Calculated properties

SiO2 (amorphous), one CO molecule, at the bottleneck of one simulation cell, in a ring of 7 Si and 7 O, centered 2.22 Å from the nearest atom of the unperturbed glass, shortest O–O contact 2.55 Å
functional: transition-state theory on r2SCAN+rVV10
remark: not checked against measurements; a learned potential made the glass; uncertain by an order of magnitude or more; a real film may be far more permeable
cell-specific log10 permeability (mol/(m s Pa), dilute gas, T = 25 °C): -27.2
cell-specific log10 permeability (mol/(m s Pa), dilute gas, T = 200 °C): -22.9
cell-specific log10 permeability (mol/(m s Pa), dilute gas, T = 400 °C): -20.6
cell-specific log10 permeability (mol/(m s Pa), dilute gas, T = 900 °C): -18.2